* gas-phase dissociative ionization e⁻ + PtCp2 → PtCp⁺ + Cp + 2 e⁻: B2GP-PLYP-D3(BJ)//ωB97X-D3(BJ) (remark: not checked against measurements; a ground state's spin is unsure) thermochemical threshold energy at 0 K 10.68 eV
* aqueous conversion of [TiF4(OH)(H2O)]²⁻ (octahedral, doublet) to [TiF4(OH)]²⁻ (trigonal bipyramidal, doublet), balanced by liquid water: PBE0-D3(BJ)/SMD//B3LYP-D4 with no outer waters (remark: not checked against measurements) standard Gibbs energy change at 25 °C -6.8 kJ/mol
* luzonite AlGa3As4 in No. 215, F_i defect, an ordered alloy, with the pure elements as reservoirs: r2SCAN with HSE06 band edges (remark: a lower state may be missing; not checked against measurements) formation energy with Fermi level in mid gap -2.79 eV, most stable charge with Fermi level in mid gap -1 e
* tetragonal rutile tin dioxide, Pd_Sn defect, net spin 1 μB at charge +1 and 0 μB at charge 0: HISS (remark: such values missed their lab check) relaxation energy (charge +1, from the geometry of charge 0) 1.11 eV, Huang Rhys factor (charge +1, from the geometry of charge 0) 34, effective phonon energy (charge +1, along the +1/0 configuration coordinate) 28 meV, relaxation energy (charge 0, from the geometry of charge +1) 1.18 eV, Huang Rhys factor (charge 0, from the geometry of charge +1) 31, effective phonon energy (charge 0, along the +1/0 configuration coordinate) 33 meV
* amorphous In-Ga-Zn oxide (In:Ga:Zn = 3:2:1), Ga atom (bonded to 4 O; 3.72 Å from the defect) at an O vacancy holding one H (charge -1; as H on metal; the missing O was bonded to 1 In, 1 Ga and 2 Zn; nearest metals Ga at 1.8 Å, Zn at 2.1 Å, In at 2.4 Å, Zn at 2.7 Å and Ga at 3.2 Å): r²SCAN (remark: such values missed their lab check; a learned potential made the glass; it may ionize in a larger cell; metals trap two of the electrons, and in HSE06 such forms are almost never as stable as charge +1) quadrupole coupling C_Q of ⁷¹Ga 14.3 MHz, field-gradient asymmetry η 0.69
* self-trapped holes (a peroxide at charge +2) in amorphous In-Ga oxide (In:Ga = 1:5), on atoms within a few Å of an O site at the top of the valence band, originally bonded to Ga at 1.77 Å, Ga at 1.78 Å, Fermi level at the conduction band minimum, against the perfect film: r²SCAN (remark: a learned potential made the glass; not checked against measurements, and a related check on crystals missed; one site in one model) formation energy (charge +2) 3.61 eV
* monoclinic hafnium oxide in No. 14, C_O-S_O complex, charge +1, spin 1/2, on the O site with 3 Hf at a mean 2.08 Å and the O site with 3 Hf at a mean 2.08 Å, about C1 symmetry, nucleus: O with 3 Hf at 2.04 to 2.27 Å, 2.71 Å from the atom with the most spin: HSE06 principal ¹⁷O hyperfine value (smallest in size) -1.81 MHz, principal ¹⁷O hyperfine value (middle in size) -1.95 MHz, principal ¹⁷O hyperfine value (largest in size) -17.6 MHz, core-polarization part of the isotropic ¹⁷O hyperfine coupling 4.10 MHz
* 4H-silicon carbide in No. 186, Cd_Si defect, 4H polytype, charge -1, spin 1/2, on the hexagonal site of Si, about C1 symmetry, nucleus: C with 4 Si at 1.87 to 1.89 Å, 2.87 Å from the atom with the most spin, mean of 2 alike: HSE06 principal ¹³C hyperfine value (smallest in size) 6.03 MHz, principal ¹³C hyperfine value (middle in size) 6.34 MHz, principal ¹³C hyperfine value (largest in size) 17.3 MHz, core-polarization part of the isotropic ¹³C hyperfine coupling -3.88 MHz
* Ti substituting for Si at the Σ3 (112)[1-10] symmetric tilt boundary in fluorite CoSi2, substituting for Si 2.1 Å from the boundary plane, one solute atom per 1.04 nm²: r²SCAN (remark: not checked against measurements) segregation energy from a substitutional site in bulk CoSi2 (negative if bound) -0.21 eV
* amorphous In-Ga-O with In:Ga = 1:1, O vacancy with one H 3.2 Å away (charge 0; as H on metal; the missing O was bonded to 1 In and 2 Ga; the metals nearest to the vacant site are In at 1.6 Å, Ga at 2.0 Å, Ga at 2.7 Å, Ga at 3.5 Å and In at 3.7 Å): LAK on r2SCAN geometries (remark: not checked against measurements; a learned potential made the glass; this form is never the stable one in HSE06) standard deviation of the whole ESR pattern from In, Ga and H hyperfine splittings 521.9 mT, standard deviation of the whole ESR pattern from In, Ga and H hyperfine splittings (without the nucleus that adds most) 8.2 mT, participation ratio of the spin (as a share of a cell of about 180 atoms) 0.029
* HZO in No. 7, C_O-Mg_Hf complex, polar orthorhombic phase, Hf and Zr in alternate (001) planes, charge -1, at a 3-fold site of O, C1 symmetry: HSE06 at r2SCAN's lattice bond length C-O (at the defect) 1.392 Å
* β-Si3N4(0001) with 6.0 NH2 and 6.0 NH per nm², N atom (in C8H21N3Ta; bonded to 2 C and Ta) of the adsorbed product of the step N-Ta(NtBu)(NEt2)2* + NH3 → N-Ta(NtBu)(NH2)(NEt2)* + HNEt2 (earlier: Ta(NtBu)(NEt2)3 binds at N-H and loses NEt2 as HNEt2), coverage 0.67 per nm²: r2SCAN ΔSCF on r2SCAN+rVV10 geometries (remark: not checked against measurements; the product may have lower forms) core-level N 1s binding-energy shift (relative to N bonded to 2 C and Ta in gaseous Ta(NtBu)(NEt2)3) -0.65 eV, initial-state part of the N 1s shift (relative to N bonded to 2 C and Ta in gaseous Ta(NtBu)(NEt2)3) 0.04 eV, final-state (screening) part of the N 1s shift (relative to N bonded to 2 C and Ta in gaseous Ta(NtBu)(NEt2)3) -0.69 eV
* α-quartz SiO2(0001) surface at a geminal hydroxyl coverage of 9.7 nm⁻², surface Si atom (bonded to 4 O, and to C of the adsorbate; 0.9 Å below the adsorbate-free surface's top heavy atom) beside intact adsorbed CH2, coverage 0.70 per nm²: HSE06 ΔSCF on r2SCAN+rVV10 geometries (remark: its lab check passed, but had no case like this; at best metastable, as a reacted form is lower) core-level Si 2p3/2 binding energy (from the vacuum level of the adsorbate-free surface, calibrated to one measured line) 108.05 eV, core-level Si 2p3/2 binding-energy shift (relative to the substrate's own line) -0.68 eV
* indium arsenide in No. 216, in compression along [100], other stresses relaxed: PBEsol true compressive stress (at 12% compressive strain) 3.88 GPa, true compressive stress (at 14% compressive strain) 4.23 GPa, true compressive stress (at 16% compressive strain) 4.46 GPa, true compressive stress (at 18% compressive strain) 4.59 GPa, true compressive stress (at 20% compressive strain) 4.63 GPa, true compressive stress (at 22% compressive strain) 4.54 GPa
* the aqueous cleavage of the Si-N bond of Si(OH)3-NHSiH3 (a cluster model of silicon nitride) by HF2⁻, 4 further explicit waters, etchant at 1 mol/L, associative path: PBE0-D3(BJ)/SMD//B3LYP-D4 (remark: this method missed its lab check) Gibbs energy of the reactant complex relative to the separated reactants (25 °C) 10.2 kJ/mol, Gibbs energy of the first transition state relative to the separated reactants (Si-F forms and H transfer, 25 °C) 46.4 kJ/mol, Gibbs energy of the first intermediate relative to the separated reactants (adduct, 25 °C) 30.5 kJ/mol, Gibbs energy of the second transition state relative to the separated reactants (H transfer, 25 °C) 44.0 kJ/mol, Gibbs energy of the second intermediate relative to the separated reactants (adduct, 25 °C) 4.9 kJ/mol, Gibbs energy of the third transition state relative to the separated reactants (Si-N breaks, 25 °C) 7.1 kJ/mol
* reaction Ir(hfac)(CO)2(g) + 15/4 O2(g) → Ir(s) + 3 CF2O(g) + 4 CO2(g) + 1/2 H2O(g), hfac: hexafluoroacetylacetonate: ωB97M(2) with measured sublimation enthalpies (remark: the same calculation in ωB97M-V missed its lab check) reaction enthalpy at 298 K -16.07 eV